Computed values

Within PBEsol on r2SCAN geometries, one impact of a neutral 25 eV Ar atom on Si(111), with one H on each top Si atom, after 7.8 exchanges per nm² of H for F (incident along the normal, on a line that passes 1.72 Å from F 1.6 Å above the top and 1.72 Å from Si at the top, slab at 0 K) (remark: not checked against measurements; the slab is thin for this impact; one trajectory, not a mean) is found to have a lasting energy change (of the relaxed slab and whatever left it, at rest, over the untouched slab and the free projectile) of 6.32 eV.